According to r2SCAN on HSE06 geometries, a Hf-on-Al substitution next to a Li-on-Al substitution (Hf(Al)–Li(Al)) in wurtzite AlN [P63mc] (charge 0, spin 1/2, about C1 symmetry, nucleus: Al with 4 N at 1.87 to 1.91 Å, 1.91 Å from the atom with the most spin) (remark: the isotropic part lacks core polarization) has a ²⁷Al Fermi contact coupling A_iso of -24.3 MHz and a ²⁷Al anisotropic hyperfine constant b (A∥ = a + 2b) of 1.05 MHz.